DFT results

1. amorphous SiO2 with 4.1 OH per nm², band of the bend of OH bonded to Si (mixed with the motion of the slab's own bonds; the lower in wavenumber of 2 such; one mode per cell) at the reacting site before the step O-H* + O-MoCl4* → (O)2MoCl3* + HCl (earlier: MoCl5 binds at O-H and loses Cl as HCl), 1.5 nm² cell: rev-vdW-DF2 (remark: such values missed their lab check in r2SCAN+rVV10; one small patch, and a learned potential made the glass; less sure, as it couples to atoms that were held) harmonic frequency 800 cm^-1
2. clean Si(100)-p(2×2) with buckled dimers, band of the antisymmetric C-H stretch of CH3 bonded to Si (6 modes per cell) at the reacting site after the step SiMe3Cl → SiMe3* + Cl*, cell area 1.2 nm²: rev-vdW-DF2 (remark: the product may have lower forms) harmonic vibrational frequency (intensity-weighted average) 2995 cm^-1
3. beta-Si3N4, B–C defect pair (BSi–CN), charge +1, C1 symmetry, local vibrational mode: the highest of 3: DFT-r2SCAN (remark: may lie within the host's longitudinal optical band) harmonic vibrational frequency 1160 cm^-1, harmonic LVM frequency for ¹⁰B instead of ¹¹B at the defect B site 1188 cm^-1, ν̃_harm (¹⁴N → ¹⁵N at an N 1.48 Å from the defect B) 1153 cm^-1
4. hydroxylated m-HfO2(001) with 7.6 bridging OH/nm², band of the bend of OH bonded to two Hf (the highest in wavenumber of 3 such; one mode per cell) at the reacting site after the step O-H* + SiMe3(NMe2) → O-SiMe3* + HNMe2, cell area 1.1 nm²: r2SCAN+rVV10 (remark: such values missed their lab check in r2SCAN+rVV10; the product may have lower forms) harmonic frequency 1172 cm^-1, harmonic wavenumber with deuterium substituted for hydrogen 846 cm^-1
5. hydroxylated (0001) surface of α-Al2O3 at a bridging OH coverage of 15.3 nm⁻², band of the bend of OH bonded to two Al and Mo (2 modes per cell) at the reacting site after the step O-H* + O-MoF5* → (O)2MoF4* + HF (earlier: MoF6 binds at O-H and loses F as HF), cell area 1.4 nm²: rev-vdW-DF2 (remark: such values missed their lab check in r2SCAN+rVV10; the product may have lower forms; less sure, as it couples to atoms that were held) harmonic vibrational frequency (intensity-weighted average) 674 cm^-1
6. 4H-SiC(0001) slab with one H adsorbed on every first-layer Si atom, band of the antisymmetric Si-C stretch of CH3 bonded to Si (mixed with the rock of CH3 bonded to Si; 2 modes per cell) at the reacting site after the step Si-H* + SiMe3(NMe2) → Si-SiMe3* + HNMe2, cell area 1.0 nm²: rev-vdW-DF2 (remark: the product may have lower forms) harmonic vibrational frequency (intensity-weighted average) 663 cm^-1